Simulation summary

* Na2HfZr3N6 in Cm: optB88-vdW (remark: doubtful: it includes the strain energy of another functional's geometry) enthalpy of mixing ΔH$_{mix}$ from the P-3m1 end members NaHf$_{2}$N$_{3}$ and NaZr$_{2}$N$_{3}$ 1.033 meV/atom
* NaHfZrN3 in C2/m: optB88-vdW (remark: doubtful: it includes the strain energy of another functional's geometry) enthalpy of mixing ΔH$_{mix}$ from the P-3m1 end members NaHf$_{2}$N$_{3}$ and NaZr$_{2}$N$_{3}$ 1.629 meV/atom